Computed values

r2SCAN meta-GGA predicts that a (2 0 $\bar{3}$)-oriented CaGa$_{2}$O$_{4}$ surface (P2$_{1}$/m) has a surface formation energy of 1.08 J/m2.
r2SCAN meta-GGA gives a (1 1 0)-oriented Ba$_{6}$ZrS$_{8}$ surface (Fm$\bar{3}$m) a surface formation energy of 0.70 J/m2.
r2SCAN meta-GGA predicts that a (1 0 0)-oriented Fe$_{6}$CoSi surface (P4/mmm) has a surface formation energy of 2.37 J/m2.
r²SCAN+rVV10 predicts that the (211) surface of Sc2Ni2In (P4/mbm) (no spin) has a surface formation energy of 1.66 J/m2.
r2SCAN meta-GGA gives a (10$\bar{1}$7)-oriented Ni$_{2}$FeSbO$_{6}$ surface (R3) (remark: may be polar) a surface formation energy of 1.40 J/m2.
r2SCAN meta-GGA gives a (1 0 2)-oriented HoWC$_{2}$ surface (Pnma) a surface formation energy of 1.98 J/m2.
r2SCAN meta-GGA predicts that a (2 2 $\bar{1}$)-oriented Ta$_{2}$O$_{5}$ surface (C2) (remark: perhaps lowered by a distortion) has a surface formation energy of 0.39 J/m2.
r2SCAN meta-GGA predicts that a (1 0 1)-oriented Tl$_{2}$SeCl$_{4}$ surface (P4/mmm) has a surface formation energy of 0.12 J/m2.
r2SCAN meta-GGA predicts that the (11-21) surface of HoNiCu4 (P-6m2) (no spin) has a surface formation energy of 1.65 J/m2.
r²SCAN+rVV10 gives a (1 1 0)-oriented In$_{4}$SnTe$_{7}$ surface (Pmn2$_{1}$) (remark: perhaps lowered by a distortion) a surface formation energy of 0.37 J/m2.
r²SCAN+rVV10 gives a (1 0 0)-oriented CsPbPS$_{4}$ surface (Pnma) a surface formation energy of 0.24 J/m2.
r2SCAN meta-GGA gives a (21$\bar{3}$1)-oriented K$_{3}$SbSe$_{4}$ surface (R3c) a surface formation energy of 0.25 J/m2.
r2SCAN meta-GGA gives a (1 0 0)-oriented NaAg$_{2}$In$_{5}$ surface (Immm) a surface formation energy of 0.53 J/m2.
r2SCAN meta-GGA gives a (1 0 0)-oriented tetragonal double perovskite Sr$_{2}$ZnWO$_{6}$ surface a surface formation energy of 1.02 J/m2.
r²SCAN+rVV10 predicts that the (102) surface of CdSiBi2 (I-42d) has a surface formation energy of 0.50 J/m2.
r2SCAN meta-GGA gives a (20$\bar{2}$1)-oriented YRh$_{3}$ surface (P6$_{3}$/mmc) a surface formation energy of 2.02 J/m2.
r2SCAN meta-GGA predicts that the (001) surface of Cu2CdSiSeS3 (Cm) (remark: may be polar) has a surface formation energy of 0.99 J/m2.
r²SCAN+rVV10 predicts that a (0 1 3)-oriented In$_{5}$SnAs$_{3}$Te surface (P1) has a surface formation energy of 0.62 J/m2.
r2SCAN meta-GGA predicts that a (1 1 $\bar{2}$)-oriented Ti$_{3}$Fe$_{5}$P$_{4}$ surface (Pm) has a surface formation energy of 1.80 J/m2.
r2SCAN meta-GGA predicts that the (150) surface of In2Te2S (Imm2) (remark: perhaps lowered by a distortion) has a surface formation energy of 0.34 J/m2.
r2SCAN meta-GGA predicts that a (4 0 $\bar{1}$)-oriented Cr$_{3}$Rh$_{7}$ surface (C2/m) has a surface formation energy of 2.59 J/m2.
r2SCAN meta-GGA predicts that a (1 1 0)-oriented brownmillerite-type Sr$_{2}$In$_{2}$O$_{5}$ surface has a surface formation energy of 1.26 J/m2.
r2SCAN meta-GGA gives a (1 1 $\bar{2}$)-oriented Sc$_{5}$O surface (C2/c) a surface formation energy of 1.30 J/m2.
r2SCAN meta-GGA gives a (2 1 1)-oriented alpha-Ta$_{5}$Si$_{3}$ surface a surface formation energy of 2.52 J/m2.
r2SCAN meta-GGA predicts that a (0 0 1)-oriented BaSr$_{2}$Zn$_{4}$ surface (Immm) has a surface formation energy of 0.37 J/m2.
r²SCAN+U predicts that the (001) surface of beta′-MoO3 (P21/c) has a surface formation energy of 0.29 J/m2.
r2SCAN meta-GGA gives a (3 1 1)-oriented ZrFe$_{4}$Al surface (F$\bar{4}$3m) a surface formation energy of 2.12 J/m2.
r2SCAN meta-GGA gives a (0 1 0)-oriented double perovskite NiMnSc$_{2}$O$_{6}$ surface a surface formation energy of 1.70 J/m2.
r2SCAN meta-GGA predicts that a (7 1 $\bar{1}$)-oriented HfZr$_{4}$O surface (C2/c) has a surface formation energy of 1.98 J/m2.
r2SCAN meta-GGA predicts that the (102) surface of CuInSiTe4 (I-4) has a surface formation energy of 0.41 J/m2.
r2SCAN meta-GGA gives a (0 1 1)-oriented BaIrIn$_{6}$ surface (Immm) a surface formation energy of 0.64 J/m2.
r²SCAN+rVV10 gives a (10$\bar{1}$7)-oriented NaSbTe$_{2}$ surface (R$\bar{3}$m) a surface formation energy of 0.38 J/m2.